First-principles data

optB88-vdW gives WNi3MgZn [I4/mmm] a near-Fermi-level density of states (DOS, window half-width ≈ 0.4 eV) of 0.554 states/eV per atom and an E_mix (ref. WNi3Zn2 and WNi3Mg2, both P4/mmm) of -23.45 meV/atom.

r2SCAN predicts that NaO2Cl [C2/c, monoclinic] (ε_[001] = +0.5%, uniaxial) has a wavenumber of the lowest-lying optical phonon at the Brillouin zone centre (negative if imaginary) of 78.46 cm⁻¹, a direction-averaged optical dielectric constant of 2.545 and a polarization-averaged long-wavelength refractive index of 1.595.

r2SCAN predicts that BaHfSb2 [R-3m] (on the lattice of BaHfAs2) has a near-Fermi-level density of states (DOS, window half-width ≈ 0.2 eV) of 0.190 states/eV per atom and an average v_F of 7.168 10⁵ m/s.

TPSS predicts that AuVHf2 [P4/mmm, tetragonal] has a formation energy from the elements of -0.2 eV/atom.

PET-OMAD-S (machine-learned potential) gives LaBaSi2 [Cmcm, orthorhombic] a V/N of 28 A^3/atom.

HSE06 gives AlCu2Ir [F-43m, cubic] (remark: without LO-TO splitting) a top zone-centre optical mode of 304 cm⁻¹.

PBEsol+U predicts that HfZnCu2S4 [I-42m, tetragonal] (biaxially strained by +1.6% in the (001) plane, cell otherwise fixed) has a strain energy of 5.071 meV/atom and an average in-plane stress (σ_xx + σ_yy)/2 (tensile > 0) of 2.660 GPa.

r2SCAN+SOC predicts that Ag5Ir [Cmmm, orthorhombic] has a V/N of 17 A^3/atom.

HSE06 predicts that WSi [P213, cubic] has a near-Fermi-level density of states (DOS, window half-width ≈ 0.2 eV) of 0.419 states/eV per atom.

TASK predicts that Zr2HfS2Se4 [P3m1] has an electron effective mass m* of 0.59 m_e.

rev-vdW-DF2 predicts that Ru2Mg2O8ClF [Cm, monoclinic] has a calculated energy band gap of 0.0 eV.

PBEsol gives WRuO4 [I41md, tetragonal] a formation energy from the elements of -1.7 eV/atom.

PBEsol predicts that NiRhSi4 [R-3m, rhombohedral] has a compression modulus of 169 GPa.

PBEsol gives SrAl2HfO6 [R3] (remark: without LO-TO splitting) a top zone-centre optical mode of 734 cm⁻¹.

r2SCAN gives ordered GaP0.75As0.25 [P3m1, trigonal] (biaxially strained by +1% in the (11-20) plane, cell otherwise fixed) an average nearest-neighbor distance of 2.390 Å, a shortest P–X distance (X in the first shell) of 2.384 Å and a longest P bond length in the first coordination shell of 2.393 Å.

TPSS gives Sn2GeSi5 [P3m1] (+0.8% biaxial strain in the (0001) plane) a V/N of 25 A^3/atom.